DFT results

We ran r2SCAN-D4/SMD//B3LYP-D4 on the hydrolysis of the Si-H bond of Si(SiH₃)(SnH₃)(OH)-H (SiGeSn cluster model) in water (3 further explicit waters, in pure water, direct path with no adduct) (remark: this method missed its lab check; the change with temperature is unreliable) and found that its log10 of the Eyring rate per bond in s⁻¹ (80 °C, in pure water) is -1.7 and its log10 of the Eyring rate per bond in s⁻¹ (160 °C, in pure water) is -0.7.